Calculated properties

[ωB97X-D3(BJ)] the gas-phase reaction Mo(MeCp)(CO)(NO) + Si(CH3)(OSiH3)3 → Mo(Si(OSiH3)3)(MeCp)(CH3)(CO)(NO), second reactant: a molecular model of a methyl; surface modeled: a low-k organosilicate (remark: the path may end in a higher isomer of the product): Si-C distance (broken bond, in the product) = 4.42 Å, Si-C Mayer bond order (broken bond, in the product) = 0.00, Mo-Si distance (new bond in the product) = 2.48 Å, Mo-Si Mayer bond order (new bond in the product) = 0.85, Mo-C distance (new bond in the product) = 2.24 Å, Mo-C Mayer bond order (new bond in the product) = 1.00
[ωB97X-D3(BJ)] protonolysis reaction Si(CH3)(OCH3)3(g) + CH3OH(g) → Si(OCH3)4(g) + CH4(g): Si-C distance (reacting bond in the first reactant) = 1.85 Å, Si-C Mayer bond order (reacting bond in the first reactant) = 1.17, Hirshfeld charge on the Si in the first reactant = 0.51 e, H-O distance (reacting bond in the second reactant) = 0.96 Å, H-O Mayer bond order (reacting bond in the second reactant) = 0.98
[B3LYP-D4/C-PCM] second transition state in the aqueous cleavage of the Si-C bond of SiF3-C2H5 (a cluster model of a low-k film, as made or after a plasma) by F⁻, 3 further explicit waters, etchant at 1 mol/L, associative path; at this point: Si-C breaks and H transfer: Si-C distance (bond to the leaving group) = 2.171 Å, magnitude of the imaginary frequency = 1502 cm-1
[ωB97X-D3(BJ)] protonolysis reaction SiH(CH3)(OH)2(g) + H2O(g) → SiH(OH)3(g) + CH4(g): Si-C distance (reacting bond in the first reactant) = 1.85 Å, Si-C Mayer bond order (reacting bond in the first reactant) = 1.12, Hirshfeld charge on the Si in the first reactant = 0.46 e, H-O distance (reacting bond in the second reactant) = 0.96 Å, H-O Mayer bond order (reacting bond in the second reactant) = 1.00